Simulation summary

TiGeSi (0 0 1) (P2/c), film thickness 8.6 Å
functional: DFT (PBEsol)
mean distance to the nearest neighbour: 2.526 Å
distance between the film's outermost nuclei: 6.920 Å
shortest distance between two atoms: 2.432 Å

ZrBeSi (112̄0) (P6₃/mmc), film thickness 7.4 Å
functional: DFT (PBEsol)
mean distance to the nearest neighbour: 2.355 Å
distance between the film's outermost nuclei: 5.788 Å
shortest distance between two atoms: 2.142 Å

Ni₂GeSi (1 1 0) (Pmm2), film thickness 4.6 Å
functional: RPBE
work function: 4.63 eV

cubic BAs (F-43m), (110) surface, 15.2 Å film
functional: DFT (PBEsol)
computed band gap: 0.19 eV
observed: BAs (cubic, F-43m): band gap 2.1 eV (single crystal, (110) face, approximate, interior of cleaved surface, p-type, possible tip-induced band bending, scanning tunnelling spectroscopy)

Cd₂SSe (112̄0) (R3m), film thickness 4.2 Å
functional: AM05
electron affinity: 3.63 eV

D023 ZrAl3 (I4/mmm), (100) surface, 10.0 Å film
functional: DFT (PBE)
remark: doubtful: it includes the strain energy of another functional's geometry
surface energy: 1.66 J/m²

dhcp K (101̄0) (P6₃/mmc), film thickness 16.3 Å
functional: DFT (PBE)
surface energy: 0.11 J/m²
observed: K (bcc, Im-3m): mean surface energy 0.149 J/m²

TiMoSi₂ (0 1 0) (P6̄m2), film thickness 4.4 Å
functional: DFT (PBEsol)
density of states within about 0.2 eV of the Fermi level: 0.912 states/eV per atom

V2Si3C5 (P3m1), neutral C-on-Si antisite (site 2 of 3), 40-atom cell, from the pure elements
functional: DFT-LDA
remark: doubtful: it includes the strain energy of another functional's geometry
formation energy: 4.23 eV

ZrO2 (Pca21)
functional: r2SCAN meta-GGA
formation energy: -3.79 eV per atom
observed: ZrO2 (monoclinic, P21/c): formation enthalpy -258.1 kcal/mol

L12 La₃In (1 1 1) (Pm3̄m), film thickness 11.7 Å
functional: DFT (PBEsol)
remark: doubtful
density of states within about 0.2 eV of the Fermi level: 1.290 states/eV per atom

Hf₃Zr₂S₃Se₇ (P3m1), Cl on the S site (ClS) (site 3 of 3), 1 out of 9
functional: SevenNet-l3i5+D3(BJ) (machine-learned potential)
substitution energy: -0.30 eV

ZnTe (F-43m), P substituting for Te, 1 in 16
functional: DFT (PBEsol)
substitution energy: 0.92 eV

NbMoAs₄ (1 0 0) (C2/m), film thickness 4.2 Å
functional: DFT (PBE)
mean distance to the nearest neighbour: 2.637 Å
distance between the film's outermost nuclei: 2.585 Å
shortest distance between two atoms: 2.585 Å

Y₂TaNbO₈ (C2), neutral missing O atom (VO) (site 3 of 4), relative to the pure elements, supercell of 24 atoms
functional: MACE-MPA-0 (machine-learned potential)
formation energy: 6.22 eV

ZrPtSi₂ (Pmc2₁)
functional: DFT (PBEsol)
formation energy: -0.65 eV per atom

TiW5 (Cmmm), (010) surface, 20.2 Å film
functional: DFT (PBEsol)
remark: doubtful: it includes the strain energy of another functional's geometry
surface energy: 3.54 J/m²

LaPdGa₃ (I4̄m2)
functional: DFT-LDA
formation energy: -0.74 eV per atom

WMoSSe₃ (Pmn2₁), two-dimensional (2D) nanosheet, 1 monolayer
functional: HSE06@PBE
remark: doubtful
electron affinity: 3.24 eV

HfSSe (P2₁/m), two-dimensional (2D) nanosheet, 3L
functional: rev-vdW-DF2
computed smallest direct gap: 0.859 eV

CoB (1 0 0) (Pnma), film thickness 5.1 Å
functional: DFT (PBEsol)
work function: 4.43 eV

ScBiSb₂Se₆, Mn on the Sc site (MnSc) in a sheet, 1 out of 4
functional: r2SCAN meta-GGA
substitution energy: 3.34 eV

Zr2Au (I4/mmm), (100) surface, 9.9 Å film
functional: r2SCAN meta-GGA
density of states within about 0.2 eV of the Fermi level: 0.867 states/eV per atom

AuCuAl₄ (1 1 0) (Cmme), film thickness 6.6 Å
functional: r2SCAN meta-GGA
remark: doubtful
density of states at the Fermi level: 0.272 states/eV per atom

marcasite-type RuSb₂, neutral Sb-on-Ru antisite defect (SbRu), (001) biaxial strain ε = +0.8%, 24-atom cell, Ru-rich limit
functional: PET-OMat-S (machine-learned potential)
formation energy: 2.85 eV

AgTaO₃ (112̄0) (R3̄c), film thickness 8.2 Å
functional: DFT (PBEsol)
mean distance to the nearest neighbour: 2.001 Å
distance between the film's outermost nuclei: 7.501 Å
shortest distance between two atoms: 1.855 Å

Pt₃S₂Se₄ (C2/m), two-dimensional (2D) nanosheet, 1 monolayer
functional: PET-OMAD-S (machine-learned potential)
remark: doubtful: it includes the strain energy of another functional's geometry
formation energy: -0.38 eV per atom

Co₃NiSi₈ (Cmmm), Ge on the Si site (GeSi) (next to 2 Co and 2 Ni), Ge doping level: 3.12%
functional: DFT (PBEsol)
density of states within about 0.4 eV of the Fermi level: 0.262 states/eV per atom

Cu2PdSn (P21/m), (010) surface, 6.6 Å film
functional: r2SCAN meta-GGA
computed band gap: 0.00 eV

zinc-blende AlP (F-43m), Cd substituting for Al, 1 in 27
functional: DFT (PBE)
lattice constant a: 5.521 Å
mean distance from the doped site to its 4 nearest neighbours: 2.534 Å
change in volume per atom: 0.782 %

WReO₆ (P4/mmm), Ta on the W site (TaW), 1 out of 4
functional: DFT (PBEsol)
remark: doubtful
density of states within about 0.4 eV of the Fermi level: 0.154 states/eV per atom

MnCu₂ (0001) (P3̄m1), film thickness 6.2 Å
functional: DFT-LDA
remark: doubtful
work function: 5.55 eV